We ran HSE06 hybrid DFT on Mg3Y2LuN3O3 [C2/m] and found that its calculated band gap is 2.2 eV. We ran r2SCAN+rVV10 on C28H26N4S4 [P-1, No. 2] (under an applied pressure of 4.5 GPa) and found that its calculated band gap is 0.7 eV. When W2MoSi2 [P4/mbm] is calculated with HSE06 hybrid DFT, the calculated band gap is 0.0 eV. We ran HSE06+D3 on C4Cl3CoO4Si [R3, No. 146] (under an applied pressure of 1.5 GPa) and found that its calculated band gap is 5.3 eV. When ordered PbMg0.5Zn0.5S2 [Pm, No. 6] is calculated with r2SCAN meta-GGA, the calculated band gap is 1.9 eV. When MnRu2Ga [R-3m, No. 166] ((10-10)-plane biaxial strain: +1.5%, cell clamped out of plane) is calculated with HSE12s, the calculated band gap is 0.0 eV. We ran N12 on Cu2HgSiSeTe3 [Cm, No. 8] (remark: doubtful: the gap is so narrow that the bands may be crossed or inverted) and found that its calculated band gap is 0.1 eV. When Sn6CO2 [P-31m, No. 162] is calculated with r2SCAN+rVV10, the calculated band gap is 0.0 eV. When PtNi7 [P-6m2, No. 187] (biaxial ε_∥ = -1.2%, (0001) plane) is calculated with r2SCAN meta-GGA, the calculated band gap is 0.0 eV. When V3CAs [Cmcm, No. 63] is calculated with HSE06 hybrid DFT, the calculated band gap is 0.0 eV. When GaB4As3PSb [P1, No. 1] (under an applied pressure of 12 GPa) is calculated with r2SCAN meta-GGA, the calculated band gap is 1.0 eV. We ran GGA-PBEsol on Ti2AlC MAX phase [P63/mmc, No. 194] (-2% uniaxial deformation along [0001]) and found that its calculated band gap is 0.0 eV. When unstrained Ti2AlC (MAX phase, P63/mmc) is measured, the band gap is 0 eV (a metal, no gap). When SrPdPb3 [I4mm] (on the lattice of SrPdSn3) is calculated with HSE06 hybrid DFT, the calculated band gap is 0.0 eV. When BeZn4Te5 [I-4, No. 82] (with the lattice vectors of BeCd4Te5) is calculated with GGA-PBEsol, the calculated band gap is 0.9 eV. We ran HSE06 hybrid DFT on K5AuBi2 [R-3m, No. 166] and found that its calculated band gap is 0.8 eV. When Hf3Pd2Ni2P4 [Pm, No. 6] is calculated with mBJ, the calculated band gap is 0.0 eV.